Calculated properties

Formula	Symmetry	Method	Result
PdAu3Zn2	C2/m	DFT (r2SCAN)	ρλ product along the least favorable axis 12.2 ×10⁻¹⁶ Ω m²
CaNi4Ge6	I-42m	DFT (r2SCAN)	ρλ product along the least favorable axis 17.7 ×10⁻¹⁶ Ω m²
AgZn2Al	Pmmm	DFT (r2SCAN)	ρλ product along the least favorable axis 12.8 ×10⁻¹⁶ Ω m²
TaNi12Ga3	P4/mmm	DFT (r2SCAN)	ρλ product along the least favorable axis 43.7 ×10⁻¹⁶ Ω m²; spin polarization P of the electric current 9 %
TaNb2Si6	C222	DFT (r2SCAN)	ρλ product along the least favorable axis 21.0 ×10⁻¹⁶ Ω m²
Zr4Ni2Al5	P2/m	DFT (r2SCAN)	ρλ product along the least favorable axis 33.4 ×10⁻¹⁶ Ω m²
Pd8Ge2As	C2/m	DFT (r2SCAN)	ρλ product along the least favorable axis 23.5 ×10⁻¹⁶ Ω m²
RaCr5Se8	C2/m	DFT (r2SCAN)	ρλ product along the least favorable axis 129 ×10⁻¹⁶ Ω m²; spin polarization P of the electric current 100 %
TaNb12Al3	Pmmm	DFT (r2SCAN)	ρλ product along the least favorable axis 15.2 ×10⁻¹⁶ Ω m²
ScZrCr4	I-4m2	DFT (r2SCAN)	ρλ product along the least favorable axis 24.1 ×10⁻¹⁶ Ω m²
TiBi	P6_3/mmc	DFT (r2SCAN)	ρλ product along the least favorable axis 54.2 ×10⁻¹⁶ Ω m²
La3Co2Cu	P21/c	DFT (r2SCAN)	ρλ product along the least favorable axis 57.0 ×10⁻¹⁶ Ω m²
YSc2GeC	P4/mmm	DFT (r2SCAN)	ρλ product along the least favorable axis 20.4 ×10⁻¹⁶ Ω m²
Y6PdAu5	Cmmm	DFT (r2SCAN)	ρλ product along the least favorable axis 14.6 ×10⁻¹⁶ Ω m²
CaMg5Ni2	Immm	DFT (r2SCAN)	ρλ product along the least favorable axis 13.7 ×10⁻¹⁶ Ω m²
La2PdCu3Al4	P-4m2	DFT (r2SCAN)	ρλ product along the least favorable axis 19.6 ×10⁻¹⁶ Ω m²
CrRh4	I4/mmm	DFT (r2SCAN)	ρλ product along the least favorable axis 15.9 ×10⁻¹⁶ Ω m²
NiSiSb	P2_1/c	DFT (r2SCAN)	ρλ product along the least favorable axis 84.5 ×10⁻¹⁶ Ω m²
CuZnP	P3m1	DFT (r2SCAN)	ρλ product along the least favorable axis 40.6 ×10⁻¹⁶ Ω m²
Ba5LaPd4	C2/m	DFT (r2SCAN)	ρλ product along the least favorable axis 39.7 ×10⁻¹⁶ Ω m²
Nb2AuGa	P4/mmm	DFT (r2SCAN)	ρλ product along the least favorable axis 15.3 ×10⁻¹⁶ Ω m²
Y2NiAuGa4	Amm2	DFT (r2SCAN)	ρλ product along the least favorable axis 37.9 ×10⁻¹⁶ Ω m²
CrCo2	Cmcm	DFT (r2SCAN)	ρλ product along the least favorable axis 27.9 ×10⁻¹⁶ Ω m²
Zr2Pt2Ag	P4/mbm	DFT (r2SCAN)	ρλ product along the least favorable axis 13.7 ×10⁻¹⁶ Ω m²
MoZn3	P6_3/mmc	DFT (r2SCAN)	ρλ product along the least favorable axis 79.2 ×10⁻¹⁶ Ω m²
Y4ZnPSe2	P2/m	DFT (r2SCAN)	ρλ product along the least favorable axis 34.6 ×10⁻¹⁶ Ω m²
YAu2Al4	Pnma	DFT (r2SCAN)	ρλ product along the least favorable axis 71.7 ×10⁻¹⁶ Ω m²
Mn3Ni12In	P4/mmm	DFT (r2SCAN)	ρλ product along the least favorable axis 18.9 ×10⁻¹⁶ Ω m²; spin polarization P of the electric current 49 %
HfZrCu2Ge4	P4mm	DFT (r2SCAN)	ρλ product along the least favorable axis 21.3 ×10⁻¹⁶ Ω m²
LaMg4Ga2	P42/mnm	DFT (r2SCAN)	ρλ product along the least favorable axis 19.8 ×10⁻¹⁶ Ω m²
ZrNi2Ga4	Pnma	DFT (r2SCAN)	ρλ product along the least favorable axis 90.0 ×10⁻¹⁶ Ω m²
In2BiTe	Cmcm	r2SCAN+rVV10	ρλ product along the least favorable axis 57.8 ×10⁻¹⁶ Ω m²